First-principles data

an O vacancy near the interface of SiO2 on Si(001), 0.0 Å into the Si from interface 1, total charge 0, reaction: Si-Si + NH3 → Si-NH2 + H-Si / HISS (remark: one path at one site in one model; the bonds that change differ from those named; may include a change elsewhere in the stack; more than one step, with one saddle converged; not checked against measurements) / apparent activation energy relative to the separated neutral site and gas-phase NH₃ 1.91 eV